Relaxed structures from a DFT study of interstitial H near the interface of Al2SiO5 on GaN(0001)

They can include metastable forms and reference structures, such as a clean host or a free molecule. Learned potentials proposed many of the starting structures, and made any amorphous part.

A periodic cell (Al30Ga75H5N75O76Si15, charge -1), relaxed in HSE06:
276
Lattice="11.4785 0 0 -0.4415 11.47 0 0.5053 -0.5656 23.5528" pbc="T T T"
N 3.578 0.926 0.043
N 11.168 4.758 0.008
N 7.231 8.606 0.041
N 0.455 1.648 0.1
N 2.699 3.968 0.11
N 8.071 5.557 0.085
N 10.279 7.854 0.09
N 0.989 10.131 0.07
N 9.371 10.873 0.085
Ga 8.451 0.734 0.482
Ga 5.377 1.497 0.497
Ga 7.572 3.732 0.535
Ga 3.632 7.531 0.536
Ga 10.68 3.006 0.649
Ga 4.511 4.512 0.582
Ga 1.417 5.3 0.642
Ga 9.86 6.019 0.637
Ga 6.689 6.829 0.62
Ga 5.845 9.834 0.556
Ga 2.813 10.556 0.601
Ga 2.23 2.193 0.696
Ga 0.586 8.328 0.672
Ga 8.922 9.086 0.723
Ga -0.342 11.371 0.737
N 8.463 0.693 2.475
N 5.389 1.447 2.482
N 7.593 3.742 2.513
N 3.611 7.562 2.539
N 5.841 9.883 2.529
N 2.287 2.193 2.624
N 10.682 2.982 2.601
N 4.508 4.499 2.558
N 1.423 5.296 2.595
N 9.815 6.046 2.59
N 6.715 6.812 2.582
N 0.557 8.333 2.604
N 8.937 9.104 2.642
N 2.753 10.62 2.565
N -0.354 11.375 2.653
Ga 6.709 0.189 3.164
Ga 3.639 0.927 3.199
Ga 0.521 1.702 3.25
Ga 8.902 2.47 3.169
Ga 5.829 3.23 3.16
Ga 2.748 3.997 3.195
Ga 11.136 4.769 3.215
Ga 8.034 5.526 3.181
Ga 4.939 6.289 3.169
Ga 1.881 7.063 3.237
Ga 10.266 7.823 3.236
Ga 7.147 8.595 3.201
Ga 4.076 9.34 3.176
Ga 1 10.116 3.243
Ga 9.338 10.902 3.224
N 6.713 0.185 5.128
N 8.915 2.466 5.127
N 5.827 3.232 5.122
N 8.037 5.527 5.14
N 4.938 6.292 5.131
N 4.066 9.352 5.143
N 3.626 0.933 5.16
N 0.533 1.699 5.197
N 2.738 3.99 5.155
N 11.136 4.762 5.161
N 1.863 7.065 5.18
N 10.261 7.835 5.181
N 7.148 8.597 5.154
N 0.984 10.124 5.189
N 9.355 10.897 5.17
Ga 11.566 -0.087 5.825
Ga 8.473 0.695 5.791
Ga 5.387 1.457 5.778
Ga 2.306 2.212 5.812
Ga 10.678 2.979 5.782
Ga 7.59 3.738 5.761
Ga 4.504 4.512 5.77
Ga 1.426 5.273 5.788
Ga 9.809 6.04 5.769
Ga 6.699 6.804 5.762
Ga 3.636 7.569 5.796
Ga 0.552 8.344 5.824
Ga 8.915 9.106 5.787
Ga 5.822 9.871 5.785
Ga 2.751 10.621 5.82
N 8.484 0.694 7.739
N 5.376 1.465 7.726
N 10.684 2.977 7.73
N 7.591 3.735 7.712
N 4.493 4.514 7.723
N 1.427 5.278 7.73
N 9.82 6.043 7.709
N 6.693 6.804 7.711
N 3.631 7.564 7.741
N 8.918 9.105 7.736
N 5.817 9.874 7.738
N 11.56 -0.093 7.787
N 2.299 2.208 7.782
N 0.563 8.361 7.772
N 2.742 10.618 7.784
Ga 6.709 0.198 8.349
Ga 11.146 4.761 8.341
Ga 8.039 5.537 8.293
Ga 10.263 7.836 8.341
Ga 3.636 0.925 8.41
Ga 0.513 1.7 8.387
Ga 8.924 2.478 8.374
Ga 5.814 3.253 8.358
Ga 2.738 4.015 8.394
Ga 4.934 6.285 8.396
Ga 1.874 7.054 8.393
Ga 7.147 8.586 8.353
Ga 4.064 9.327 8.422
Ga 9.34 10.877 8.416
Ga 0.982 10.14 8.466
N 8.059 5.551 10.213
N 6.705 0.227 10.274
N 0.494 1.698 10.346
N 8.933 2.495 10.333
N 5.806 3.275 10.303
N 11.155 4.756 10.277
N 1.867 7.046 10.323
N 10.29 7.834 10.267
N 7.138 8.575 10.288
N 3.639 0.917 10.381
N 2.719 4.021 10.359
N 4.928 6.265 10.354
N 4.067 9.29 10.369
N 9.301 10.873 10.386
N 0.971 10.175 10.475
Ga 9.83 6.056 10.799
Ga 5.407 1.477 10.936
Ga 2.281 2.213 10.868
Ga 7.589 3.805 10.852
Ga 6.711 6.785 10.872
Ga 0.558 8.326 10.939
Ga 5.836 9.881 10.903
Ga 11.477 -0.058 11.039
Ga 8.435 0.718 10.974
Ga 10.689 3.019 10.968
Ga 4.481 4.514 11.033
Ga 1.391 5.298 11.008
Ga 8.904 9.033 10.988
Ga 3.609 7.515 11.107
Ga 2.81 10.583 11.101
H 9.047 8.742 12.483
O 9.802 5.764 12.62
O 6.083 10.311 12.612
O 2.234 2.113 12.719
O 7.579 3.855 12.706
O 6.865 6.438 12.659
O 0.885 8.176 12.742
O 8.358 1.082 12.848
O 5.489 1.836 12.791
O 11.077 3.161 12.848
O 3.32 10.337 12.849
O 11.082 0.376 12.885
O 4.162 4.155 12.896
O 1.088 5.422 12.898
O 3.499 7.023 12.865
Al 7.137 2.278 13.427
Al 0.611 1.8 13.469
Al 8.242 5.471 13.454
Al 3.873 2.235 13.577
Al 10.985 4.811 13.58
Al 2.114 6.584 13.802
Al 9.523 0.189 13.916
Si 6.492 10.065 14.113
O 8.177 10.081 14.081
Si 0.549 8.802 14.187
Al 6.374 7.028 14.278
Si 2.889 10.753 14.333
Si 4.295 4.743 14.43
O 1.343 10.187 14.408
O 3.499 0.845 14.533
O 10.502 8.856 14.541
O 9.179 4.491 14.627
O 8.14 6.993 14.626
O 5.979 8.634 14.631
O 5.585 5.574 14.807
Al 8.848 8.602 14.928
O 0.8 1.719 15.125
O 7.203 2.462 15.1
O 4.117 3.229 15.107
O 2.984 5.498 15.094
O 1.187 7.539 15.077
O 6.497 -0.286 15.157
O 11.337 5.242 15.369
O 9.764 0.774 15.488
O 3.573 10.256 15.796
Si 9.869 4.745 16.049
Al 1.011 0.801 16.503
Al 0.165 6.739 16.46
O 8.61 9.146 16.51
Al 5.631 -0.375 16.645
Si 6.724 2.422 16.593
O 5.341 1.527 16.822
Al 3.615 2.442 16.752
O 0.754 10.554 16.84
Al 9.577 1.669 16.913
O 9.88 3.412 16.911
O 9.668 6.132 16.899
O 1.908 3.482 16.954
Al 2.839 5.061 16.957
O 2.691 0.955 17.15
O 6.678 3.873 17.242
Al 2.655 10.642 17.32
O 1.533 6.185 17.436
O 11.204 8.118 17.447
O 7.832 1.575 17.526
O 4.097 3.924 17.726
O 3.927 6.62 17.693
O 6.709 6.732 17.728
O 6.519 10.091 17.784
O 11.289 1.362 17.85
Si 8.136 9.644 17.925
Si 0.425 9.42 17.97
Al 8.439 6.687 18.206
O 2.064 9.063 18.157
O 4.199 10.809 18.18
Al 0.927 2.949 18.312
O 9.322 -0.431 18.431
Si 5.339 6.894 18.535
Al 2.455 7.341 18.453
Al 5.624 4.092 18.599
O 8.391 8.351 18.893
Al 10.753 0.124 19.231
O 11.389 4.082 19.165
O 8.891 5.281 19.243
Al 5.41 10.065 19.214
O 11.332 10.217 19.212
H 1.897 2.182 19.287
O 4.962 8.294 19.29
Al 7.57 1.694 19.373
O 9.193 2.512 19.483
O 6.234 2.81 19.648
Si 9.828 4.054 19.599
O 5.399 5.586 19.571
O 7.024 0.086 19.982
O 2.076 6.976 20.051
O 10.707 0.893 20.902
O 5.323 10.01 21.089
O 10.145 3.823 21.267
O 2.318 4.729 21.312
O 9.395 7.293 21.337
O 1.77 -0.36 21.362
O 7.671 1.959 21.354
O 4.61 2.646 21.418
O 6.339 7.486 21.37
O 2.912 9.023 21.398
O 8.007 9.853 21.352
Al 9.451 2.15 21.499
O 1.372 2.608 21.514
Si 6.251 2.929 21.496
O 6.698 4.475 21.515
Al 5.657 5.863 21.512
O 0.327 6.055 21.514
Si 2.392 6.359 21.499
O 4.037 6.668 21.522
Al 4.599 8.421 21.54
O 0.217 8.669 21.486
Si 6.723 10.798 21.477
Al 0.447 4.244 21.631
Al 7.923 8.133 21.674
Al 0.821 0.99 21.783
Al 3.044 3.218 21.813
Si 1.516 9.596 21.847
Si 10.878 7.328 21.888
H 4.024 0.358 22.578
H 8.551 5.006 22.619
H 9.891 10.229 22.621
N 7.163 -0.344 23.257
N 9.469 1.939 23.419
N 6.315 2.687 23.422
N 2.312 6.522 23.389
N 5.47 5.713 23.542
N 4.623 8.737 23.51

A periodic cell (Al30Ga75H5N75O76Si15, charge -1), relaxed in HSE06:
276
Lattice="11.4785 0 0 -0.4415 11.47 0 0.5053 -0.5656 23.5528" pbc="T T T"
N 0.495 1.68 0.039
N 4.987 6.29 -0.001
N 0.997 10.14 0.049
N 3.602 0.9 0.089
N 8.083 5.556 0.092
N 10.281 7.854 0.081
N 7.239 8.618 0.082
N 9.391 10.881 0.095
Ga 8.458 0.725 0.507
Ga 5.387 1.484 0.543
Ga 3.65 7.536 0.54
Ga 2.288 2.238 0.626
Ga 10.705 2.999 0.64
Ga 7.6 3.732 0.571
Ga 4.531 4.51 0.56
Ga 1.472 5.279 0.557
Ga 9.892 6.008 0.615
Ga 6.702 6.832 0.632
Ga 5.846 9.843 0.577
Ga 2.819 10.55 0.598
Ga 0.585 8.34 0.66
Ga 8.945 9.092 0.734
Ga -0.313 11.403 0.705
N 8.477 0.69 2.496
N 5.409 1.442 2.523
N 7.619 3.745 2.542
N 1.447 5.294 2.55
N 3.626 7.565 2.544
N 5.852 9.883 2.548
N 2.305 2.208 2.586
N 10.701 2.978 2.594
N 4.524 4.501 2.554
N 9.837 6.043 2.579
N 6.737 6.812 2.596
N 0.567 8.337 2.597
N 2.762 10.616 2.569
N -0.334 11.387 2.631
N 8.955 9.107 2.654
Ga 6.725 0.186 3.186
Ga 3.643 0.933 3.184
Ga 0.551 1.711 3.23
Ga 8.926 2.469 3.178
Ga 5.844 3.234 3.161
Ga 2.763 4.003 3.176
Ga 11.166 4.77 3.189
Ga 8.06 5.53 3.187
Ga 4.955 6.288 3.163
Ga 1.891 7.056 3.214
Ga 10.282 7.819 3.231
Ga 7.163 8.597 3.207
Ga 4.084 9.342 3.181
Ga 1.009 10.119 3.232
Ga 9.364 10.906 3.223
N 6.729 0.184 5.149
N 8.933 2.466 5.139
N 5.842 3.236 5.129
N 2.751 3.993 5.148
N 11.153 4.763 5.149
N 8.056 5.529 5.149
N 4.954 6.295 5.133
N 3.634 0.936 5.155
N 0.548 1.7 5.188
N 1.874 7.064 5.171
N 10.274 7.833 5.182
N 7.162 8.598 5.165
N 4.077 9.355 5.15
N 0.992 10.126 5.186
N 9.372 10.896 5.174
Ga 11.581 -0.083 5.821
Ga 8.491 0.694 5.795
Ga 5.396 1.46 5.77
Ga 2.318 2.216 5.8
Ga 10.697 2.982 5.774
Ga 7.605 3.74 5.763
Ga 4.516 4.514 5.763
Ga 1.439 5.274 5.781
Ga 9.827 6.038 5.768
Ga 6.714 6.803 5.762
Ga 3.647 7.57 5.786
Ga 0.563 8.345 5.816
Ga 8.931 9.104 5.789
Ga 5.833 9.869 5.79
Ga 2.76 10.625 5.811
N 8.498 0.693 7.747
N 5.384 1.467 7.724
N 10.698 2.981 7.732
N 7.604 3.736 7.721
N 4.505 4.516 7.722
N 1.437 5.279 7.734
N 9.832 6.041 7.716
N 6.706 6.8 7.717
N 3.645 7.568 7.738
N 8.931 9.099 7.747
N 5.825 9.874 7.748
N 11.566 -0.09 7.792
N 2.307 2.209 7.776
N 0.57 8.363 7.774
N 2.748 10.622 7.782
Ga 6.716 0.203 8.341
Ga 11.154 4.763 8.346
Ga 8.052 5.536 8.303
Ga 3.643 0.929 8.401
Ga 0.525 1.703 8.383
Ga 8.938 2.479 8.371
Ga 5.824 3.252 8.357
Ga 2.753 4.01 8.38
Ga 4.945 6.286 8.39
Ga 1.889 7.061 8.377
Ga 10.276 7.828 8.352
Ga 7.154 8.583 8.352
Ga 4.066 9.333 8.421
Ga 9.347 10.873 8.419
Ga 0.991 10.143 8.46
N 8.069 5.548 10.232
N 6.708 0.233 10.267
N 0.501 1.698 10.35
N 8.948 2.497 10.337
N 5.814 3.271 10.306
N 11.163 4.758 10.298
N 1.89 7.057 10.31
N 10.305 7.816 10.291
N 7.137 8.57 10.292
N 3.642 0.926 10.373
N 2.734 4.01 10.351
N 4.935 6.265 10.351
N 4.06 9.305 10.38
N 9.298 10.864 10.402
N 0.975 10.179 10.477
Ga 9.827 6.042 10.842
Ga 5.407 1.475 10.94
Ga 2.286 2.209 10.874
Ga 7.595 3.795 10.862
Ga 1.425 5.305 10.947
Ga 6.714 6.781 10.883
Ga 0.579 8.329 10.931
Ga 5.84 9.887 10.883
Ga 11.478 -0.059 11.032
Ga 8.43 0.726 10.969
Ga 10.7 3.011 10.971
Ga 4.494 4.513 11.03
Ga 8.904 9.02 10.99
Ga 3.63 7.524 11.101
Ga 2.809 10.606 11.108
H 9.008 8.635 12.469
O 5.987 10.335 12.596
O 2.232 2.075 12.738
O 7.564 3.835 12.71
O 9.784 5.667 12.686
O 6.839 6.415 12.671
O 0.963 8.203 12.737
O 8.32 1.106 12.842
O 5.457 1.828 12.802
O 1.162 5.462 12.844
O 11.063 0.384 12.877
O 11.107 3.161 12.879
O 4.148 4.175 12.89
O 3.545 7.079 12.878
O 3.279 10.536 12.885
Al 0.606 1.767 13.502
Al 7.1 2.285 13.469
Al 11.126 4.836 13.488
Al 8.187 5.442 13.496
Al 3.861 2.238 13.579
Al 2.14 6.645 13.779
Al 9.489 0.196 13.872
O 8.135 10.099 13.973
Si 6.451 10.083 14.077
Si 0.553 8.822 14.171
Al 6.358 7.051 14.282
Si 4.27 4.769 14.428
O 10.492 8.909 14.43
Si 2.862 10.827 14.397
O 1.347 10.19 14.459
O 8.133 7.053 14.597
O 5.947 8.657 14.611
O 3.46 0.931 14.691
O 5.541 5.616 14.821
Al 8.84 8.65 14.824
O 8.737 4.51 14.88
O 6.482 -0.277 15.139
O 7.061 2.499 15.142
O 4.109 3.246 15.084
O 2.92 5.483 15.07
O 1.135 7.525 15.052
O 0.771 1.635 15.16
O 11.165 5.258 15.258
O 9.663 0.785 15.442
O 3.561 10.293 15.835
Si 9.745 4.766 16.038
Al 0.094 6.757 16.434
O 8.627 9.269 16.383
Al 1.091 0.894 16.621
Al 3.728 2.307 16.64
Al 5.203 11.06 16.648
Si 6.65 2.477 16.656
O 5.336 1.463 16.831
O 10.029 3.372 16.863
O 1.559 3.536 16.908
Al 2.659 4.953 16.915
O 0.796 10.63 16.911
Al 9.464 1.34 17.008
O 9.697 6.108 16.982
O 2.722 1.006 17.311
O 11.163 8.19 17.332
O 6.429 3.838 17.424
O 1.466 6.198 17.408
Al 2.67 10.644 17.397
O 7.776 1.63 17.558
O 3.887 3.826 17.619
O 3.914 6.618 17.712
O 6.732 6.823 17.698
O 6.538 10.126 17.732
Al 11.598 3.254 17.751
Si 8.15 9.701 17.806
O 11.269 1.398 17.891
Si 0.407 9.432 17.956
O 9.366 -0.28 18.212
Al 8.419 6.735 18.249
O 2.028 9.04 18.182
O 4.228 10.775 18.205
Si 5.352 6.887 18.511
Al 2.441 7.302 18.46
Al 5.263 3.958 18.804
O 8.466 8.458 18.795
O 11.247 4.121 19.193
Al 5.466 10.055 19.226
O 11.232 10.178 19.194
Al 10.742 0.132 19.257
O 8.802 5.345 19.334
O 5.022 8.297 19.291
Al 7.503 1.708 19.416
O 9.099 2.572 19.526
O 5.441 5.605 19.549
O 6.107 2.68 19.736
Si 9.714 4.113 19.735
O 7.098 0.025 19.937
H 3.883 3.733 20.06
O 2.057 6.931 20.063
O 10.696 0.899 20.894
O 5.352 10.02 21.102
O 1.455 2.573 21.243
O 1.739 -0.393 21.298
O 10.104 3.798 21.343
O 9.367 7.355 21.328
O 7.655 1.842 21.398
O 6.362 7.467 21.384
O 2.928 9.009 21.381
O 8.03 9.869 21.377
Al 9.43 2.116 21.543
Al 3.208 3.201 21.519
O 6.519 4.335 21.54
O 2.245 4.754 21.457
Al 5.663 5.835 21.484
O 11.662 6.004 21.465
Si 2.435 6.363 21.517
O 4.062 6.663 21.508
Al 4.624 8.423 21.538
O 0.239 8.636 21.471
Si 6.746 10.821 21.494
Si 6.185 2.753 21.584
Al 0.475 4.227 21.608
Al 0.875 1.014 21.728
O 4.663 2.134 21.659
Al 7.91 8.158 21.741
Si 1.525 9.58 21.826
Si 10.855 7.318 21.871
H 4.124 0.415 22.623
H 8.567 4.992 22.627
H 9.894 10.237 22.631
N 7.176 -0.353 23.286
N 9.482 1.924 23.447
N 2.319 6.555 23.384
N 6.364 2.663 23.503
N 3.263 3.414 23.526
N 11.702 4.168 23.542
N 4.635 8.736 23.51
